With DFT (r2SCAN), we obtain for tetragonal PaCaO2N in I4/mcm a m_e* of 3.40 m₀.
Calculations on monoclinic Tl6Se2S in C2/m with r2SCAN+rVV10 yield a m_e* of 0.31 m₀.
Calculations on triclinic C13H10N2O6S in P-1 with r2SCAN+rVV10 yield a m_e* of 6.50 m₀.
Calculations on tetragonal In2Ra3O5F2 in I4/mmm with DFT (r2SCAN) yield a m_e* of 0.30 m₀.